Calculated properties

Mn$_2$Sc$_2$S$_5$ (C2/m); r²SCAN+rVV10; formation energy -1.68 eV per atom
LaTaTcO6 (P1); r2SCAN; formation energy -2.81 eV per atom
beryllium molybdate (I-4); r2SCAN; formation energy -2.36 eV per atom
BaIrTe$_3$ (P2$_1$/c); r2SCAN; formation energy -0.99 eV per atom
In7Te (Fm-3m); r2SCAN; formation energy -0.02 eV per atom
Ni3VO5 (P-1); r²SCAN+U; formation energy -1.63 eV per atom
trivanadium heptoxide (I4/mmm); r2SCAN; formation energy -2.53 eV per atom [measured: V3O7 (C2/c): formation enthalpy -2327.9 kJ/mol, or -2.4127 eV/atom (298 K)]
CoSnF$_7$ (P-1); r²SCAN+U+rVV10; formation energy -2.40 eV per atom
YAl$_4$N$_5$ (Pmn2$_1$); r2SCAN; formation energy -1.65 eV per atom
Sn6Ge (P4/mmm); r2SCAN; formation energy 0.24 eV per atom
SrCoSb$_2$S$_5$ (P2$_1$/c); r2SCAN; formation energy -0.81 eV per atom
LiCa$_3$RuO$_6$ (R-3c); HSE06; formation energy -2.33 eV per atom
BiAl3Te6 (P63/mcm); r²SCAN+rVV10; formation energy -0.30 eV per atom
ScMoN$_2$ (P-1); r2SCAN; formation energy -1.38 eV per atom
Ni$_3$Mo$_2$N$_4$ (R-3m); r2SCAN; formation energy -0.24 eV per atom
ZnSnSiO5 (Pnna); r²SCAN+rVV10; formation energy -2.04 eV per atom
CoPd$_7$Ga$_4$ (P2$_1$/m); r2SCAN; formation energy -0.55 eV per atom
Sc$_2$Sn$_3$Sb$_2$S$_{12}$ (C2/m); HSE06+D3; formation energy -0.84 eV per atom
GaTaO$_2$ (Pmm2); r2SCAN; formation energy -2.16 eV per atom
SrRe$_2$O$_7$ (C2/c), no spin; r2SCAN; formation energy -2.08 eV per atom
MoGe$_3$P$_5$ (P4/nmm); r²SCAN+rVV10; formation energy 0.09 eV per atom
MgNb$_2$Si (Cmcm); r2SCAN; formation energy -0.15 eV per atom
ZnGa2S4 (Fd-3m); r2SCAN; formation energy -0.77 eV per atom
Au$_2$RuO$_6$ (Ccce); r2SCAN; formation energy -0.31 eV per atom
CsFe$_3$Ti$_3$F$_{22}$ (P1); r²SCAN+U; formation energy -3.17 eV per atom
V$_7$Mn$_5$C$_4$ (P4/mmm); PBEsol; formation energy -0.38 eV per atom
Sb$_{14}$B$_{19}$N$_{19}$Te$_{14}$S$_7$ (P3); r²SCAN+rVV10; formation energy -0.81 eV per atom
Ca$_3$YAlTi$_3$O$_{12}$ (P1); B3LYP; formation energy -3.49 eV per atom
Sc$_2$SnO$_5$ (Cmcm); r2SCAN; formation energy -3.07 eV per atom
TaW (R-3m); r2SCAN; formation energy 0.02 eV per atom
GaHf$_3$N$_5$ (C2/m); r2SCAN; formation energy -1.57 eV per atom
ScNi$_3$H (P6$_3$/mmc); r2SCAN; formation energy -0.34 eV per atom